| Formula | Space group | System | Functional | Total magnetic moment per atom [μ_B/atom] |
|---|---|---|---|---|
| FeCo2Ni3 | P4mm | - | DFT-PBEsol | 1.3 |
| CaCrBO₄ | Ccc2, No. 37 | - | PBE+U | 0.4 |
| BaMn2As2 | I4/mmm | +0.5% biaxial strain in the (001) plane | DFT-PBEsol | 0.0 |
| Fe₃PtNi₂ | P4/mmm, No. 123 | - | DFT-PBEsol | 1.6 |
| NiCo₃ | Pm3̄m, No. 221 | - | DFT-r2SCAN | 1.6 |
| RbNdTe₂ | R3̄m, No. 166 | - | DFT-PBEsol | 0.8 |
| NaSmS₂ | R3̄m, No. 166 | - | DFT-PBE | 1.2 |
| BaMn2Bi2 | I4/mmm | - | DFT (LDA) | 0.0 |
| Hf₄VCN₄ | R3m, No. 160 | lattice fixed to that of Hf₄ZrCN₄ | DFT-PBE | 0.0 |
| Ag₁₄Co₂O₉ | P3̄, No. 147 | - | PBE+U | 0.3 |
| B2 MnRh | - | - | DFT-PBE | 2.0 |
| KLaVO4 | Pbcm | - | PBE+U | 0.0 |